{"formula": "LaSnOS2", "sg": "P4/nmm", "xc": "DFT (r2SCAN)", "dNN(La–O) [angstrom]": 2.36, "dNN(Sn–S) [angstrom]": 2.42}
{"formula": "Rh4TiY2Ge3", "sg": "P-4m2, tetragonal", "xc": "DFT (r2SCAN)", "avg. Bader charge (Y) [e]": 1.77, "avg. Bader charge (Ti) [e]": 1.34, "avg. Bader charge (Rh) [e]": -1.08, "avg. Bader charge (Ge) [e]": -0.18}
{"formula": "ZnNi3Y2", "sg": "P6_3/mmc, hexagonal", "xc": "DFT (r2SCAN)", "cell volume per atom [Å^3/atom]": 15.9}
{"formula": "La2CoNi", "sg": "R3m", "xc": "r2SCAN+rVV10", "dNN(Co–Ni) [angstrom]": 2.34, "dNN(La–Ni) [angstrom]": 2.98, "dNN(La–Co) [angstrom]": 2.99}
{"formula": "B2 TcV", "xc": "DFT (r2SCAN)", "bare Drude plasma energy [eV]": 5.47, "lowest volume plasmon energy Ep [eV]": 11.05, "solar absorptance at zero transmittance [%]": 36, "T_lum (film thickness 10 nm) [%]": 12, "mean imaginary dielectric constant ε₂ due to interband transitions at wavelengths of 800 to 2500 nm": 64}
{"formula": "Cd2CaTeO6", "sg": "P2_1/c, monoclinic", "xc": "DFT (r2SCAN)", "4d-projected electron count per Cd site in the occupied bands": 9.9, "occupied Cd 4d band centre relative to the VBM [eV]": -6.29, "5s-projected electron count per Te site in the occupied bands": 0.7, "occupied Te 5s band centre relative to the VBM [eV]": -9.02, "5p-projected electron count per Te site in the occupied bands": 1.2, "occupied Te 5p band centre relative to the VBM [eV]": -4.82}
{"formula": "RuNi3Ca2Ge4", "sg": "P-4m2, tetragonal", "xc": "DFT (r2SCAN)", "color coordinate L*": 79, "a*": 0.00, "CIELAB yellow-blue coordinate b*": 12, "CIELAB chroma C*": 12}
{"formula": "InCsPo2", "sg": "I4/mcm, tetragonal", "xc": "r2SCAN+rVV10", "average atomic basin volume of cesium from Bader analysis [Å³]": 36.5, "average atomic basin volume of indium from Bader analysis [Å³]": 26.0, "average atomic basin volume of polonium from Bader analysis [Å³]": 50.9}
{"formula": "Ca8P5", "sg": "Amm2", "xc": "r2SCAN+rVV10", "dNN(Ca–P) [angstrom]": 2.80}
{"formula": "Hf3Fe", "sg": "Immm", "xc": "DFT (r2SCAN)", "net magnetic moment μ [μB per atom]": 0.00}
{"formula": "Ba2PtAg3Sn4", "sg": "P-4m2", "xc": "DFT (r2SCAN)", "interband ε2 at 3 eV": 9.0, "interband ε2 at 5 eV": 6.2}
{"formula": "PtRhFe", "sg": "Cmcm, orthorhombic", "xc": "DFT (r2SCAN)", "saturation magnetic polarisation Js [T]": 1.18, "spin polarization at the Fermi level [%]": -23}
{"formula": "MnIO2", "sg": "R-3m, rhombohedral", "xc": "r2SCAN+U", "net magnetic moment μ [μB per atom]": 0.00}
{"formula": "KNiC2O6", "sg": "R-3, rhombohedral", "xc": "r2SCAN+U", "Ni quadrupolar coupling constant CQ (absolute value) [MHz]": 0.254, "highest nuclear quadrupole resonance frequency of nickel [MHz]": 0.127, "electric field gradient Vzz at C [×10²¹ V/m²]": 2.98, "electric field gradient asymmetry η at the carbon nucleus": 0.00, "electric field gradient Vzz at O [×10²¹ V/m²]": 10.5, "electric field gradient asymmetry η at the oxygen nucleus": 0.47}
{"formula": "C7H7ClCuNO2", "sg": "P2_1/c, monoclinic", "xc": "r2SCAN+rVV10", "elastic constant C11 [GPa]": 24.0, "elastic constant C12 [GPa]": 8.5, "elastic constant C13 [GPa]": 11.8, "elastic constant C22 [GPa]": 71.8, "elastic constant C23 [GPa]": 20.7, "elastic constant C33 [GPa]": 20.7}
{"formula": "Ag2TeSe2S", "sg": "Cc", "xc": "r2SCAN+rVV10", "elastic constant C44 [GPa]": 8.0, "elastic constant C55 [GPa]": 13.0, "elastic constant C66 [GPa]": 10.1, "elastic constant C15 [GPa]": 3.3, "elastic constant C25 [GPa]": 10.0, "elastic constant C35 [GPa]": 7.2}
{"formula": "Pt4PdCr", "sg": "Pmmm, orthorhombic", "xc": "DFT (r2SCAN)", "largest on-site spin moment (sphere-integrated) [μ_B]": 3.00}
{"formula": "Ga4AuPd3Y2", "sg": "P-4m2, tetragonal", "xc": "DFT (r2SCAN)", "DOS at the Fermi level (SOC included) [per eV per atom]": 0.55}
{"formula": "Zn4NbTi5", "sg": "P4/mmm, tetragonal", "xc": "DFT (r2SCAN)", "avg. Bader charge (Ti) [e]": 1.01, "avg. Bader charge (Nb) [e]": -0.75, "avg. Bader charge (Zn) [e]": -1.08}
{"formula": "InAuPtPd", "sg": "F-43m, cubic", "xc": "DFT (r2SCAN)", "avg. Bader charge (Pd) [e]": -0.17, "avg. Bader charge (Pt) [e]": -0.56, "avg. Bader charge (Au) [e]": -0.21, "avg. Bader charge (In) [e]": 0.94}
{"formula": "InY2SbO7", "sg": "Imma, orthorhombic", "xc": "DFT (r2SCAN)", "average atomic basin volume of yttrium from Bader analysis [Å³]": 12.6, "average atomic basin volume of indium from Bader analysis [Å³]": 11.7, "average atomic basin volume of antimony from Bader analysis [Å³]": 8.9, "average atomic basin volume of oxygen from Bader analysis [Å³]": 13.7}
{"formula": "Ca3RhCu", "sg": "Pmmn", "xc": "DFT (r2SCAN)", "average atomic basin volume of calcium from Bader analysis [Å³]": 16.6, "average atomic basin volume of rhodium from Bader analysis [Å³]": 39.9, "average atomic basin volume of copper from Bader analysis [Å³]": 36.4}
{"formula": "MoNi3Pt12", "sg": "P4/mmm", "xc": "DFT (r2SCAN)", "abs(m_spin) on Mo (SOC) [μ_B]": 0.36}
{"formula": "NbScMg2N4", "sg": "P2/m, monoclinic", "xc": "DFT (r2SCAN)", "dNN(Nb–N) [angstrom]": 2.09, "dNN(Mg–N) [angstrom]": 2.20, "dNN(Sc–N) [angstrom]": 2.20}